Calculated properties

Compound	Functional	Remark	Result
formation of RhH(SiH2Cl)Cl(CO)3 from RhH(CO)3 and SiH2Cl2 by gas-phase oxidative addition	transition-state theory with Eckart tunneling on CCSD(T)//ωB97X-D3(BJ)	the same calculation in ωB97M-V missed its lab check on rates; may be far slower at low pressure; its basis overbinds saddles with such heavy atoms, so the barrier is probably too low	log10 of the rate constant in cm³ molecule⁻¹ s⁻¹ (100 °C, high-pressure limit) -23.7; log10 of the rate constant in cm³ molecule⁻¹ s⁻¹ (200 °C, high-pressure limit) -22.0; log10 of the rate constant in cm³ molecule⁻¹ s⁻¹ (300 °C, high-pressure limit) -20.8; log10 of the rate constant in cm³ molecule⁻¹ s⁻¹ (400 °C, high-pressure limit) -19.9
electron-impact cracking of PO2Br gas to PO2⁺ + Br + 2e⁻	ωB97M-V//ωB97X-D3(BJ)	not checked against measurements	thermochemical threshold energy at 0 K 13.57 eV